Simulation summary

## silver hafnium fluoride (Ag2HfF6) (P-62m, hexagonal), Sc_{Hf} center
r2SCAN with HSE06 band edges results
remark: further charges may be stable
zero phonon line (electron capture at charge 0): 2.69 eV
relaxation energy (electron capture at charge 0): 1.54 eV
mean phonon energy (electron capture at charge 0): 42 meV
lower bound on the Huang Rhys factor (electron capture at charge 0): 36.6
classical barrier to nonradiative capture (electron capture at charge 0): 0.21 eV
emission peak if radiative (electron capture at charge 0): 1.15 eV

## chalcopyrite zinc tin phosphide, V_{Sn} center
r2SCAN with HSE06 band edges results
remark: further charges may be stable
transition level above valence band (+2/+1): 0.04 eV
transition level below conduction band (+2/+1): 1.63 eV
transition level above valence band (+1/0): 0.28 eV
transition level below conduction band (+1/0): 1.40 eV